[r²SCAN+SOC] Li2SrAg2P2 in R-3m, S substituting for P, 1 in 8: DOS within ~0.4 eV of EF = 0.137 states/eV per atom
[r²SCAN+rVV10] hexagonal Co3N, S dopant on a N site, site fraction 1/6 (remark: doubtful: it includes the strain energy of another functional's geometry): substitution energy E_sub = 0.64 eV
[PET-MAD-S 1.6 (machine-learned potential)] Au1 Ca6 Cu1 Pt1 in P312, No. 149: polycrystalline transverse sound velocity = 1.735 km s⁻¹, θD^el = 180.7 K
[DD-RSH-CAM] AlSCl in P3m1: calculated bandgap energy = 6.20 eV
[HSE06] Mo7 N8 Ta1 in Cm, No. 8, neutral Mo vacancy defect (site 1 of 5), supercell size: 32 atoms, reference: pure elements (remark: doubtful: it includes the strain energy of another functional's geometry): defect formation energy = 1.55 eV
[HSE06] Ga3 Ge1 La3 (010) in Imm2, No. 44, 6.6 Å slab (remark: doubtful: it includes the strain energy of another functional's geometry): specific surface energy = 1.22 J/m^2
[HSE06] Al1 Cu3 Y2 Zn4 in P-4m2, No. 115, neutral Cu-on-Zn antisite defect (site 1 of 3), supercell size: 40 atoms, reference: pure elements (remark: doubtful: it includes the strain energy of another functional's geometry): defect formation energy = 0.37 eV
[rev-vdW-DF2] F1 Ir1 S1 in P3m1, No. 156, 2D form, number of layers: 2 (remark: doubtful): ionization energy = 5.01 eV
[PBEsol] Cu1 Ir2 Ta1 in P4/mmm, No. 123: DOS within ~0.4 eV of EF = 0.296 states/eV per atom
[r2SCAN] C3 Si2 Ta1 in Cm, No. 8: lattice parameter a = 12.03 Å, b = 3.177 Å, lattice parameter c = 7.660 Å
[HSE06] Ir1 Si3 Y1 (100) in I4mm, No. 107, 4.2 Å slab: DOS within ~0.2 eV of EF = 0.468 states/eV per atom
[r2SCAN] Ag1 Au1 Mg2 O4 in Cmmm, No. 65: formation enthalpy = -1.53 eV/atom
[PBEsol] Mn7 N2 Pd1 in P4/mmm, No. 123 (remark: doubtful): DOS within ~0.4 eV of EF = 0.957 states/eV per atom, spin polarization around the Fermi energy = -20.09 %, largest atomic spin magnetic moment = 2.894 μB
[PBEsol] Al4 Ni1 Zn1 (110) in I4_1/amd, No. 141, 4.1 Å slab: specific surface energy = 1.38 J/m^2
[rVV10] Sb1 Se2 in P-3m1, No. 164, 2D form, number of layers: 2: work function Φ = 5.60 eV
[HSE06] Cr1 Ge1 Ta1 (10-10) in P-62m, No. 189, 11.6 Å slab (remark: doubtful): work function Φ = 4.26 eV
[PBEsol] MgAg2SnSe4 in I-42m: bulk modulus B0 = 52 GPa
[r2SCAN] rock-salt HfC in Fm-3m, No. 225, Rh dopant on a Hf site, site fraction 1/16: DOS within ~0.4 eV of EF = 0.215 states/eV per atom
[r²SCAN+D4] InGaSSe in Cm (remark: doubtful: it includes the strain energy of another functional's geometry): formation enthalpy = -0.67 eV/atom
[optB88-vdW] Ag2 Au1 Pt1 (11-20) in R-3m, No. 166, 8.4 Å slab (remark: doubtful): DOS within ~0.2 eV of EF = 0.598 states/eV per atom
[r2SCAN] Zr6ZnSb2 in P-62m, (10-10) surface, 19.8 Å film: DOS within ~0.2 eV of EF = 0.796 states/eV per atom
[HSE06] Ga3 Ni1 Ru2 Zr3 (10-10) in P-62m, No. 189, 12.3 Å slab: DOS within ~0.2 eV of EF = 0.553 states/eV per atom
[PBEsol] Ag3 Al4 Au1 Sr2 in C222, No. 21: DOS within ~0.4 eV of EF = 0.482 states/eV per atom
[r2SCAN] Au1 La1 Sb1 in P6_3/mmc, No. 194, Cd dopant on a Sb site, site fraction 1/12: lattice parameter a = 4.692 Å, lattice parameter c = 17.03 Å, average distance from the dopant site to its 3 nearest neighbors = 2.702 Å, lattice volume change on a per-atom basis = -0.309 %
[HSE06] Mo3 Ta1 in P4/mmm, No. 123: DOS within ~0.4 eV of EF = 0.408 states/eV per atom
[PBEsol] I6 K1 Na2 Y1 in R3, No. 146, neutral I vacancy defect (site 1 of 2), 30-site supercell: calculated largest energy gap near the Fermi level = 3.199 eV, calculated HOMO-LUMO gap = 0.000 eV
[PBEsol] Pt1 Rh2 Y1 in C2/m, No. 12, Al dopant on a Pt site (site 1 of 2), site fraction 1/9: DOS within ~0.4 eV of EF = 0.700 states/eV per atom
[TM] Au2 Ba3 Ge4, (001)-cut slab, around 9 Å in thickness, indices relative to the ordered structure's axes, outermost Ba exchanged for La: work function Φ = 3.86 eV
[r2SCAN] Al5 As1 Sb4 in Imm2, No. 44: formation enthalpy = -0.33 eV/atom
[PBEsol] Al1 Cr1 F6 (11-20) in R-3, No. 148, 9.9 Å slab: largest atomic spin magnetic moment = 2.496 μB
[r²SCAN+rVV10] N2 O1 Zr2 in I4/mmm, No. 139: formation enthalpy = -2.37 eV/atom
[PBEsol] HfNbO4 in P-421m, F substituting for O (next to 2 Hf and 1 Nb), 1 in 16: DOS within ~0.4 eV of EF = 0.503 states/eV per atom